First-principles data

With r2SCAN, we obtain for Cs2NaCdF6 (space group Fm-3m) a formation energy per atom of -2.6 eV per atom.

Calculations on BaSr3Ga4Si4 (space group P-6m2) with r2SCAN yield a formation energy per atom of -0.5 eV per atom.

With r2SCAN, we obtain for BaGa4Ge3 (space group P4/mmm) a formation energy per atom of -0.2 eV per atom.

With PET-OMat-S (machine-learned potential), we obtain for LaRuC2 (space group Amm2) a formation energy per atom of -0.2 eV per atom.

With LDA, we obtain for Nb2AgC (space group P63/mmc) a formation energy per atom of -0.3 eV per atom.

With HSE06, we obtain for InGaSbN (space group P4/nmm) a formation energy per atom of 0.5 eV per atom.

Calculations on Mg3Zn3GeSe8 (space group C2/m) with LDA yield a formation energy per atom of -0.7 eV per atom.

Calculations on NaAuC2 (space group P4/mmm) with HSE06 yield a formation energy per atom of 0.2 eV per atom.

With HSE06, we obtain for K2CdThTe4 (space group P2/m) (remark: doubtful: it includes the strain energy of another functional's geometry) a formation energy per atom of -1.1 eV per atom.

With HSE06, we obtain for KTlI2 (space group R3m) a formation energy per atom of -1.2 eV per atom.

Calculations on ZnSc4P4S (space group R3m) with optB86b-vdW (remark: doubtful: it includes the strain energy of another functional's geometry) yield a formation energy per atom of -0.9 eV per atom.

Calculations on NbTi2InB (space group P4/mmm) with HSE06 yield a formation energy per atom of -0.4 eV per atom.

With HSE06, we obtain for VIrGa (space group I4mm) a formation energy per atom of -0.5 eV per atom.

Calculations on KSbTe2 (space group R-3m) with PBEsol+D3(BJ) (remark: doubtful: it includes the strain energy of another functional's geometry) yield a formation energy per atom of -0.5 eV per atom.

With HSE06, we obtain for Ti2NiAl9 (space group P-1) a formation energy per atom of -0.3 eV per atom.

With r2SCAN, we obtain for SrCu2P4 (space group I4/mmm) a formation energy per atom of -0.5 eV per atom.

With r2SCAN, we obtain for InPd2Ga (space group Cmcm) a formation energy per atom of -0.5 eV per atom.

With MACE-MPA-0 (machine-learned potential), we obtain for HfV3N4 (space group Pmm2) a formation energy per atom of -1.2 eV per atom.

Calculations on MgHg2ZnS4 (space group I-42m) with PET-OMAD-S (machine-learned potential) yield a formation energy per atom of -0.6 eV per atom.

Calculations on In4AlP4Bi (space group Imm2) with PET-OMAD-S (machine-learned potential) yield a formation energy per atom of -0.2 eV per atom.

With MACE-MPA-0 (machine-learned potential), we obtain for Sr3CaS3O (space group P4/mmm) a formation energy per atom of -2.2 eV per atom.

Calculations on AgIn2SnBi (space group P3m1) with rVV10 yield a formation energy per atom of 0.1 eV per atom.

Calculations on Co2GeS4 (space group I-42m) with PBEsol yield a formation energy per atom of -0.3 eV per atom.

With r²SCAN+rVV10, we obtain for CaMnSiCO6 (space group R3) a formation energy per atom of -2.4 eV per atom.